Computed values

A surface Ru atom (bonded to 9 Ru, and to Cl and Mo of the adsorbate; 0.1 Å above the adsorbate-free surface's top heavy atom) beside the adsorbed product of the step MoO2Cl2 → MoOCl2* + O* on clean Ru(0001) (coverage 0.99 per nm²) was studied in r2SCAN+rVV10 (remark: the product may have lower forms), where its lower end of the Ru–Ru bond-length range equals 2.63 Å, its longest Ru-Ru bond distance equals 2.85 Å, its interatomic distance of the Ru-Cl bond (substrate to adsorbate) equals 2.42 Å and its interatomic distance of the Ru-Mo bond (substrate to adsorbate) equals 2.69 Å.